Computed values

## m-HfO₂ (111) slab in vacuum (P21/c, 5 cation layers), HCl adsorbed on both faces, 1 per 49 Å² on each
PBEsol on r2SCAN+rVV10 geometries results
remark: not checked against measurements
surface energy per unit area (mean of both faces, relative to the crystal and free HCl at 0 K): 0.8 J m⁻²
E_form from bulk monoclinic P21/c and free molecular HCl at 0 K: 238.6 meV per cation
E_ads per HCl on the clean slab (negative if exothermic): -1.864 eV

## freestanding (001)-oriented antipolar Pbca Hf₀.₅Zr₀.₅O₂ thin film with a thickness of 4 cation layers, indexing cell: 10.0 × 5.2 × 5.1 Å, cation order: alternating Hf/Zr planes, adsorbates: none
PBEsol on r2SCAN+rVV10 geometries results
remark: not checked against measurements
surface energy per unit area (mean of both faces): 1.8 J m⁻²
relative energy ΔE referenced to monoclinic P21/c bulk: 758.5 meV per cation
energy of the parent bulk crystal relative to the bulk monoclinic (P21/c) phase: 41.1 meV per cation
absolute electrostatic potential energy difference between the vacuum regions on either side of the slab: 0.00 eV

## m-ZrO₂ (001) slab in vacuum (P21/c, 6 cation layers), both surfaces substituted, each with 1 × (3 O → 2 N) per 27 Å²
r2SCAN on r2SCAN+rVV10 geometries results
remark: not checked against measurements
surface energy per unit area (mean of both faces, relative to the crystal and free NH3 and H2O at 0 K): 4.8 J m⁻²
formation energy relative to bulk monoclinic P21/c and gas-phase NH₃ and H₂O at 0 K: 1340.0 meV per cation
ΔE_rxn for the bare film reacting with NH₃ to release H₂O, per 3 O exchanged for 2 N (negative = exothermic): 5.393 eV
absolute electrostatic potential energy difference between the vacuum regions on either side of the slab: 0.00 eV

## substrate-free (001) film of beta-Ga₂O₃ (C2/m) made up of 6 cationic layers, hkl for a 12.2 × 3.0 × 5.8 Å cell, 2×1 in-plane cell, +4 H₂O per face per 37 Å²
PBEsol on r2SCAN+rVV10 geometries results
remark: the same calculation in r2SCAN+rVV10 missed its lab check
surface energy per unit area (mean of both faces, relative to the crystal and free H2O at 0 K): -0.9 J m⁻²
E_ads per H₂O on the clean slab (negative if exothermic): -1.358 eV